Crystal  Case  Method  Remark  Mean Br-Cu ICOHP for added bromine bonded to 2 Cu [eV]  Mean ICOBI per Br–Cu bond, added Br with 2 Cu neighbours
initially clean Cu2O(111) with 7.3 adsorbed HBr molecules per nm²  lateral cell area of 1.24 nm²  r2SCAN+rVV10  a rebuilt layer, which a real surface needn't reach; from a provisional projection  -1.87  0.31